{"compound": "the transition state of the gas-phase protolysis MoHCp(CO)3 + HCOOH → Mo(HCOO)Cp(CO)3 + H2", "system": "singlet path", "method": "ωB97X-D3(BJ)", "d(Mo–H) of the breaking bond [Å]": 2.15, "breaking-bond Mo-H MBO": 0.16, "d(H–O) of the breaking bond [Å]": 1.73, "breaking-bond H-O MBO": 0.05, "distance between the Mo and O atoms of the bond being made [Å]": 2.72, "Mayer bond order of the forming Mo-O bond": 0.27}
{"compound": "4H-SiC", "space_group": "P6₃mc, no. 186", "system": "Be-Be pair (Be(Si)–Be(Si)), 4H polytype, charge -1, spin 1/2, on the hexagonal site of Si and the hexagonal site of Si, about C1 symmetry, nucleus: C with 3 Si at 1.86 to 1.87 Å, with the most spin", "method": "DD-PBE0 on HSE06 geometries", "carbon-13 contact hyperfine coupling [MHz]": 47.5, "b(¹³C) (where A∥ = a + 2b) [MHz]": 44.1, "atomic spin population (Voronoi partitioning) [electrons]": 0.470}